{"compound": "SnCuO2 (tin copper oxide)", "space_group": "P4/nmm", "system": "(100) surface, 5.7 Å thick layer", "method": "revPBE+D3(BJ)", "electronic DOS in a window of about ±0.2 eV centered on the Fermi energy [states/eV per atom]": 0.398}
{"compound": "Al3BAs4", "space_group": "P3m1", "system": "point defect C(As) (site 4 of 4), 1 in every 16 substituted", "method": "r²SCAN", "calculated largest Eg near the Fermi energy [eV]": 0.603, "calculated electronic gap between occupied and empty levels [eV]": 0.000}
{"compound": "PtS2 (platinum sulfide)", "space_group": "Pnnm", "system": "(001) surface, 3.7 Å thick layer", "method": "SevenNet-0 (machine-learned potential)", "specific surface energy [J/m^2]": 0.1}
{"compound": "WCrSi4 (tungsten chromium silicide)", "space_group": "C2/m", "system": "(100) surface, 15.3 Å thick layer", "method": "GGA-PBE", "remark": "doubtful: it includes the strain energy of another functional's geometry", "specific surface energy [J/m^2]": 2.4}
{"compound": "NaKGeF6(110)", "space_group": "F-43m", "system": "5.9 Å thick layer", "method": "PET-MAD-S 1.6 (machine-learned potential)", "specific surface energy [J/m^2]": 0.4}
{"compound": "LaGa2 intermetallic", "space_group": "Imma", "method": "r²SCAN", "electronic DOS in a window of about ±0.2 eV centered on the Fermi energy [states/eV per atom]": 0.571}
{"compound": "CdAl2O4", "space_group": "I41/amd", "system": "Li substituting for Cd, 1 in 4", "method": "RPBE", "remark": "doubtful", "total spin magnetic moment of the cell [Bohr magnetons]": 0.001, "maximum site-projected spin moment [Bohr magnetons]": 0.000}
{"compound": "Cr3Si-type RhNb3", "method": "GGA-PBEsol", "electronic DOS in a window of about ±0.4 eV centered on the Fermi energy [states/eV per atom]": 0.903}
{"compound": "TiNbAl4 intermetallic", "space_group": "Amm2", "system": "(010) surface, 5.9 Å thick layer", "method": "GGA-PBE", "electronic DOS in a window of about ±0.2 eV centered on the Fermi energy [states/eV per atom]": 0.767}
{"compound": "L21 Co2VSi(110)", "system": "8.0 Å thick layer", "method": "RPBE", "work function φ [eV]": 4.3}
{"compound": "TiWO5 (titanium tungsten oxide)", "space_group": "Pmn21", "system": "(100) surface, 5.7 Å thick layer", "method": "revPBE", "remark": "doubtful: it includes the strain energy of another functional's geometry", "specific surface energy [J/m^2]": 0.5}
{"compound": "PtTe", "space_group": "R-3m", "system": "sheet, 2 layers", "method": "PBE+D3(BJ)", "work function φ [eV]": 4.6}